Computed values

strained cells' stresses (r2SCAN+rVV10) predicts that Ba2AuP [Fm-3m] (temperature: 600, carriers: holes, doping: 19) has a longitudinal elastic stiffness given to AMSET of 78 GPa.
r2SCAN+rVV10 gives Al2GeTe [No. 122] (temperature: 300) a maximum directional lattice thermal conductivity at 300 K from the Boltzmann transport equation with r2SCAN of 23.03 W/m·K, a r2SCAN-BTE orientationally averaged lattice thermal conductivity at 300 K in the isotopically pure limit of 23.63 W/m·K, a fractional four-phonon contribution to the inverse lifetime of heat-carrying phonons at 300 K from Boltzmann transport theory at the r2SCAN level of 9.2 %, a Λ at κ_cum/κ_L = 0.5 (r2SCAN phonon BTE, 300 K) of 338.5 nm, a κ_lat along the a axis at 300 K from the phonon Boltzmann equation in r2SCAN of 23.03 W/m·K and a b-axis κ_l at T = 300 K obtained by solving the BTE with the r²SCAN functional of 23.03 W/m·K.
r²SCAN gives Ca8Mg2NiPt [No. 115] an imaginary part of the interband dielectric function averaged over 800–2500 nm of 31.8, a mean absorption cross section per unit volume of a small sphere in water at wavelengths from 700 to 1350 nm of 6.0 μm² per μm³ and a mean absorption cross section per unit volume of a small sphere in water at wavelengths from 400 to 700 nm of 48.2 μm² per μm³.
r²SCAN gives Sc2Ru3In(01-12) surface [No. 164] an E_surf of 1.65 J/m2.
HSE predicts that HgZnSi2P4 [I-4] has a net magnetization of 0.00 μB per atom.
r²SCAN gives WO3 [I23] a frequency of the lowest-lying optical mode of 59 1/cm and a spectral width with ε′ < 0 between 770 and 1250 cm⁻¹ of 200 1/cm.
r²SCAN predicts that Er2CoB6 [No. 127] has a crystallographic density D_x of 8.18 g/cm³, an energy relative to competing phases of 25 meV atom⁻¹ and an electronic density of states at the Fermi level N(E_F) of 0.25 per eV per atom.
r²SCAN predicts that VMn2Co3Ge3 [Amm2] has a shear modulus G of 70 GPa and a tensile modulus of 182 GPa.